Computed values

diamond cubic Si (Fd-3m), Bi_Si–N_i complex, charge +2, Cs symmetry, local vibrational mode: the 2nd highest of 3; RPBE at r2SCAN's lattice; harmonic vibrational frequency (64-site supercell, single k-point): 825 cm^-1
α-quartz SiO2 (P3221), B_Si–Mg_Si complex, charge 0, C1 symmetry, local vibrational mode: the 2nd highest of 4; r2SCAN (remark: its lab check passed, but had no case like this); harmonic vibrational wavenumber: 1332 cm^-1; harmonic vibrational frequency with the defect's ¹¹B replaced by ¹⁰B: 1366 cm^-1